Calculated properties

With DFT-r2SCAN, we obtain for H interstitial close to the Si(111)/SiO2 interface (0.8 Å within the Si at interface 1, 2 Si bonding partners in the +1 state and 1 Si in the -1 state, E_F = VBM(Si), H2 molecule as reference) (remark: one site in one model; its depth differs with its charge; not checked against measurements) a formation energy (charge -1) of 2.16 eV.

With B3LYP-D4/C-PCM, we obtain for the second intermediate in the aqueous cleavage of the Si-N bond of SiF2-NH in the ring SiF2NH(SiH2NH) (a cluster model of silicon nitride) by H3PO4 (3 further explicit waters, etchant at 1 mol/L, associative path; at this point: adduct) a Si-N distance (bond to the leaving group) of 2.069 Å, a Si-O distance (new bond) of 1.657 Å and an angle between the new bond and the bond to the leaving group of 88 degrees.